Computed values

We ran r²SCAN on Ta5Ga2Si (space group I4/mcm) and found that its energy of formation is -0.44 eV/atom.